Calculated properties

1. Ca6ZnAl (C2/m), neutral Zn interstitial, 32-atom cell: BEEF-vdW mean density of states in a window of roughly ±0.4 eV centred on E_F 0.859 states/eV per atom
2. ordered Ta2Ga0.5Al0.5C (Amm2, orthorhombic): r²SCAN mean density of states in a window of roughly ±0.4 eV centred on E_F 0.319 states/eV per atom
3. Pt5Au (P4/mmm), Ni substituting for Pt (site 3 of 3), 5% Ni: DFT-LDA (remark: doubtful) mean density of states in a window of roughly ±0.4 eV centred on E_F 1.396 states/eV per atom
4. D022 VAl3, Zr-on-Al substitution (site 2 of 2), x_Zr = 3.7%: SCAN+rVV10 mean density of states in a window of roughly ±0.4 eV centred on E_F 0.304 states/eV per atom
5. A15 V3Pd (Pm-3n), Ga substituting for Pd, 12.5% Ga: GGA-PBEsol mean density of states in a window of roughly ±0.4 eV centred on E_F 1.226 states/eV per atom
6. Au2Ag (I4/mmm, tetragonal): AM05 mean density of states in a window of roughly ±0.4 eV centred on E_F 0.276 states/eV per atom
7. BaPtCu (P-6m2): HSE mean density of states in a window of roughly ±0.4 eV centred on E_F 0.301 states/eV per atom
8. Ba2IrPtGe (P4/nmm, tetragonal): GGA-PBEsol mean density of states in a window of roughly ±0.4 eV centred on E_F 0.401 states/eV per atom
9. CuAl2O4 (Fd-3m, cubic), Ag-on-Cu substitution, sublattice concentration 1/4: HSE (remark: doubtful: this method may have relaxed the cell to another structure than the given one) mean density of states in a window of roughly ±0.4 eV centred on E_F 0.003 states/eV per atom
10. VCrPt6 (P4/mmm, tetragonal): r²SCAN mean density of states in a window of roughly ±0.4 eV centred on E_F 0.918 states/eV per atom, near-E_F spin polarization 50.30 %, largest local magnetic moment (spin contribution) 3.352 Bohr magnetons
11. Zr4RhCu3 (R-3m), neutral Cu vacancy (next to 6 Cu and 8 Zr), 32-atom cell: r²SCAN mean density of states in a window of roughly ±0.4 eV centred on E_F 0.862 states/eV per atom
12. LaPd2Al4Si (P4/nmm), neutral Pd vacancy (8-fold site), 32-atom cell: r²SCAN mean density of states in a window of roughly ±0.4 eV centred on E_F 0.349 states/eV per atom